Computed values

crystal & space group & functional & ⟨d$_{NN}$⟩ (Ti site, 6-fold coordination) [angstrom] \\
\hline
K2PbTiTe4 & P2/m & r2SCAN & 2.865 \\
ordered Hf$_{0.75}$Ti$_{0.25}$O$_2$ & C2/m, No. 12 & HSE06 & 1.980 \\
TiSn2Se6 & C2/m & r2SCAN+rVV10 & 2.597 \\
TiW$_2$CN$_2$ & Cm, No. 8 & r2SCAN & 2.183 \\
TiSi$_3$O$_8$ & C2/m, No. 12 & r2SCAN & 1.926 \\